DFT results

Q: What does HSE06 with r2SCAN's spin-orbit shift give for monolayer MoTeSe stacked on monolayer PtSeTe?
A: The computed Eg(PtSeTe) is 1.131 eV and the computed Eg(MoTeSe) is 1.592 eV.

Q: What does HSE06 with r2SCAN's spin-orbit shift give for SiH on antimonene?
A: The computed Eg(antimonene) is 1.466 eV and the computed Eg(SiH) is 2.907 eV.

Q: What does HSE06 with r2SCAN's spin-orbit shift give for monolayer HgI2 stacked on monolayer GeI2?
A: The computed Eg(GeI2) is 2.665 eV and the computed Eg(HgI2) is 2.560 eV.

Task: estimate the HSE06 with r2SCAN's spin-orbit shift result for monolayer WSe2 stacked on monolayer CdI2.
Answer: computed Eg(CdI2) 3.116 eV and computed Eg(WSe2) 1.720 eV

Task: estimate the HSE06 with r2SCAN's spin-orbit shift result for monolayer PtTe2 stacked on monolayer MoTe2.
Answer: computed Eg(MoTe2) 1.367 eV and computed Eg(PtTe2) 0.646 eV

Q: What does HSE06 with r2SCAN's spin-orbit shift give for monolayer WSTe stacked on monolayer ZrS2 (remark: unreliable, as it has next to no gap)?
A: The computed Eg(ZrS2) is 1.981 eV and the computed Eg(WSTe) is 1.649 eV.

Q: What does HSE06 with r2SCAN's spin-orbit shift give for monolayer Mo0.5W0.5Te2 stacked on monolayer MoS2?
A: The computed Eg(MoS2) is 2.074 eV and the computed Eg(Mo0.5W0.5Te2) is 1.286 eV.

Task: estimate the HSE06 with r2SCAN's spin-orbit shift result for monolayer PtSeTe stacked on monolayer PtSTe.
Answer: computed Eg(PtSTe) 1.230 eV and computed Eg(PtSeTe) 1.131 eV

Task: estimate the HSE06 with r2SCAN's spin-orbit shift result for monolayer CdPSe3 stacked on monolayer WTe2.
Answer: computed Eg(WTe2) 1.139 eV and computed Eg(CdPSe3) 2.368 eV

Q: What does HSE06 with r2SCAN's spin-orbit shift give for monolayer WSi2N4 stacked on monolayer MoSeS?
A: The computed Eg(MoSeS) is 1.938 eV and the computed Eg(WSi2N4) is 2.730 eV.

Q: What does HSE06 with r2SCAN's spin-orbit shift give for monolayer WSe2 stacked on monolayer TiNBr (remark: unreliable, as it has next to no gap)?
A: The computed Eg(TiNBr) is 1.597 eV and the computed Eg(WSe2) is 1.720 eV.

Q: What does HSE06 with r2SCAN's spin-orbit shift give for monolayer WTeS stacked on monolayer MoSTe?
A: The computed Eg(MoSTe) is 1.490 eV and the computed Eg(WTeS) is 1.649 eV.